- CdC10N2H8I2 (Cmmm): r²SCAN+rVV10 shifted to the HSE06 gap refractive index at 589 nm (along a) 2.10, refractive index at 589 nm (along b) 2.07, refractive index at 589 nm (along c) 1.78
- Cs4AuICl2 (I4/mmm): r²SCAN+rVV10 shifted to the HSE06 gap onset of direct absorption at 1 per μm 3.91 eV, computed onset above band gap 0.00 eV, onset of direct absorption at 10 per μm 3.96 eV, direct absorption at 589 nm 0.00 per μm, efficiency of an ideal solar cell 0.5 μm thick by direct absorption 0.1 %
- Ca2Ga2Al (C2/m): r²SCAN unscreened plasma energy of free electrons 3.14 eV, least unscreened plasma energy over polarisations 2.23 eV, lowest plasmon 12.68 eV, plasmonic quality −ε1/ε2 at 633 nm 0.03, sunlight absorbed by an opaque piece 44 %, daylight through a 10 nm film 22 %
- Ni5GaAl2 (I4/mmm): r²SCAN states at the Fermi level per eV per atom of its element (Ni 3d) 0.71, states at the Fermi level per eV per atom of its element (Ga 4s) 0.053, states at the Fermi level per eV per atom of its element (Ga 4p) 0.34, states at the Fermi level per eV per atom of its element (Al 3p) 0.24
- BaPt2GeSb (P21/m): r²SCAN quadrupole coupling size (Ge) 33.9 MHz, highest NQR line (Ge) 5.62 MHz, field gradient Vzz (Sb) 8.77 ×10²¹ V/m², field gradient's asymmetry (Sb) 0.20, quadrupole coupling size (Sb) 115 MHz, highest NQR line (Sb) 34.3 MHz
- C10H12N2O6SZn (C2/c): HSE06 computed least direct gap 3.95 eV, computed band gap with spin-orbit coupling 3.94 eV
- Ag2InGaSe4 (I-4): r²SCAN + SOC valence split off energy 0.21 eV, valence spin splitting 18 meV, valence spin splitting coefficient α 0.33 eV Å, conduction spin splitting 0.00 meV, conduction spin splitting coefficient α 0.10 eV Å
- MgZr4C3 (R-3m): r²SCAN interband ε2 (0.5 eV) 34, interband ε2 (0.75 eV) 31, interband ε2 (1 eV) 34, interband ε2 (1.25 eV) 22, interband ε2 (1.5 eV) 20, interband ε2 (2 eV) 17
- ZrPt3Al2 (P63/mmc): r²SCAN reflectance (450 nm) 38 %, reflectance (550 nm) 41 %, reflectance (633 nm) 41 %, reflectance (650 nm) 40 %
- C8H4CuN4NiS4 (P42/mmc): r²SCAN+rVV10 elastic constant (C11) 68.8 GPa, elastic constant (C12) 19.8 GPa, elastic constant (C13) 9.5 GPa, elastic constant (C33) 30.6 GPa, elastic constant (C44) 2.5 GPa, elastic constant (C66) 0.3 GPa
- Fr2KAmCl6 (Fm-3m): r²SCAN+rVV10 other spins edge below the valence band top 1.80 eV, other spins edge above the conduction band bottom 2.56 eV
- Co2Rh5Ir2 (C2/m): r²SCAN states at the Fermi level 1.07 per eV per atom
- Na3NpV2S6 (C2/m): r²SCAN energy above hull 0.0 meV/atom, cohesive energy 4.44 eV/atom, density 4.20 g/cm³, formation energy with spin-orbit coupling -1.544 eV/atom
- monoclinic K3Fe(CN)6 (P21/c): r²SCAN elastic constant (C46) -1.6 GPa
- ScMnPd2 (P4/mmm): r²SCAN quadrupole coupling size (Mn) 15.5 MHz, highest NQR line (Mn) 4.65 MHz, field gradient Vzz (Pd) -7.01 ×10²¹ V/m², field gradient's asymmetry (Pd) 0.06, quadrupole coupling size (Pd) 112 MHz, highest NQR line (Pd) 33.5 MHz
- ErMnSn2 (Pbam): r²SCAN nearest neighbours (Mn–Sn) 2.74 Å, nearest neighbours (Er–Sn) 3.01 Å
- C24H22N8O8Zn (P-1): r²SCAN + SOC valence spin splitting 0.00 meV, valence spin splitting coefficient α 0.00 eV Å, conduction spin splitting 0.00 meV, conduction spin splitting coefficient α 0.00 eV Å
- Zr2V4Sn3C3 (C2/c): r²SCAN plasma frequency 1.92 eV, rms Fermi velocity 1.98 ×10⁵ m/s, resistivity times mean free path 29.3 ×10⁻¹⁶ Ω m², lowest plasma frequency 1.06 eV, highest plasma frequency 2.26 eV, resistivity times mean free path along best axis 21.7 ×10⁻¹⁶ Ω m²
- C14H14N2S3 (P-1): r²SCAN+rVV10 volume 10.4 Å³ per atom
- PdCuAgAu (P4mm): r²SCAN quadrupole coupling size (Cu) 1.71 MHz, highest NQR line (Cu) 0.855 MHz, field gradient Vzz (Ag) -1.77 ×10²¹ V/m², field gradient's asymmetry (Ag) 0.00
- Y3Ag (P4/mmm): r²SCAN colour CIELAB (L*) 76, colour CIELAB (a*) 5, colour CIELAB (b*) 4, colour CIELAB (C*) 6
- RbMn(NO2)3 (R3): r²SCAN+U energy above hull 190 meV/atom, density 3.22 g/cm³
- CaMg5Ag2 (Immm): r²SCAN mean Bader charge (Ca) 1.40 e, mean Bader charge (Mg) 1.02 e, mean Bader charge (Ag) -3.26 e
- SrTa4O11 (P6322): r²SCAN bulk over shear modulus 5.13, longitudinal sound speed 5.51 km/s, transverse sound speed 2.17 km/s, mean sound speed 2.46 km/s, Debye temperature 310 K, minimum lattice thermal conductivity 0.98 W/(m K)